According to HSE06 on r²SCAN geometries, a Zn atom (bonded to 4 O; 3.73 Å from the defect) at an O vacancy holding one H (charge -1; as H on metal; the missing O was bonded to 1 In, 1 Ga and 2 Zn; nearest metals Ga at 1.9 Å, Zn at 2.1 Å, In at 2.4 Å, Zn at 2.6 Å and In at 3.3 Å) in amorphous In-Ga-Zn-O (In:Ga:Zn = 1:1:4) (remark: such values missed their lab check; a learned potential made the glass; it may ionize in a larger cell; metals trap two of the electrons, and in HSE06 such forms are almost never as stable as charge +1) has a ⁶⁷Zn quadrupole coupling C_Q (eQV_zz/h) of 24.8 MHz.
According to r2SCAN, sphalerite-structure AlN:(Zn,Ge) with 4.17 at.% Zn and 4.17 at.% Ge relative to all cations (unstressed, disorder represented by a single Al44Zn2Ge2N48 quasirandom cell) (remark: the same calculation in HSE06 missed its lab check) has a theoretical energy band gap (counting any defect levels) of 2.6 eV.
According to RPBE//rev-vdW-DF2, the reaction Ti(CH3)2Cp2* + H* → Ti(CH3)Cp2* + CH4* on Si/Ti-terminated Ti5Si3(0001) (remark: the program warned about an electronic state) has an activation barrier with respect to the separately adsorbed reactants of 1.75 eV.
According to binary-encounter-Bethe (BEB) theory on G0W0 levels//ωB97X-D3(BJ), gaseous GeCl2(C2H4) (name: dichloro(ethylene)germanium) (remark: not checked against measurements) has a Maxwellian electron-impact ionization rate coefficient at T_e = 2 eV of 4.5e-16 m³/s, a Maxwellian electron-impact ionization rate coefficient at T_e = 3 eV of 3.8e-15 m³/s, a Maxwellian electron-impact ionization rate coefficient at T_e = 5 eV of 2.5e-14 m³/s and a Maxwellian electron-impact ionization rate coefficient at T_e = 10 eV of 1.2e-13 m³/s.
At the r²SCAN on HSE06 geometries level, a defect pair of a Ga dopant on a Sn site and a Ga dopant on a Sn site in rutile stannic oxide (charge -1, spin 1/2, about Cs symmetry, nucleus: Sn with 6 O at 2.05 to 2.10 Å, 3.64 Å from the atom with the most spin) shows a N↑ − N↓ in the atom's Voronoi cell of -0.001 electrons.
According to r²SCAN ΔSCF on r²SCAN+rVV10 geometries, an F atom (bonded to Ge of the surface; accepting an H bond from F) of reacted F2 (split into HF (with H from the slab, with no bond to the surface) and F (on Ge)) on Ge(100)-(2×1), with one H on each dimer atom (coverage 0.78 per nm²) (remark: not checked against measurements; other products may be lower) has a F 1s core-level shift with respect to F bound to another F in gaseous F2 of -7.35 eV, a F 1s initial-state shift vs F bound to F in gaseous F2 of -3.56 eV and a final-state relaxation contribution to the F 1s chemical shift referenced to F bonded to F in the free F2 molecule of -3.79 eV.
At the HSE06 level, a Hg dopant on a Ga site in GaP (gallium(III) phosphide) (lowest-energy configuration for each charge state) (remark: not checked against measurements) shows a change in defect formation energy at -1.5% volumetric strain under hydrostatic deformation, charge state 0 of 71 meV, a change in defect formation energy at +1.5% volumetric strain under hydrostatic deformation, charge state 0 of -69 meV, a ΔE_f at -2% biaxial strain in the (001) plane, lowest-energy defect orientation, q = 0 of 35 meV, a ΔE_f at +2% biaxial strain in the (001) plane, lowest-energy defect orientation, q = 0 of -191 meV, a strain-induced shift in formation energy for the lowest-energy defect orientation, uniaxial stress along [110], -1% strain, q = 0 of -20 meV and a strain-induced shift in formation energy for the lowest-energy defect orientation, uniaxial stress along [110], +1% strain, q = 0 of -48 meV.
At the PBEsol ΔSCF on r²SCAN+rVV10 geometries level, an In atom (in C2H6In; bonded to 2 C, and to 2 O of the surface) of the adsorbed product of the step O-H* + InMe3 → O-InMe2* + CH4 on a-Al2O3 (7.2 OH/nm²) (θ = 0.90 nm⁻²) (remark: not checked against measurements; one small patch, and a learned potential made the glass; the surface is metastable, as it has a lower form; the product may have lower forms) shows an In 3d5/2 binding energy shift relative to In bonded to 3 C in gas-phase trimethylindium of -0.38 eV.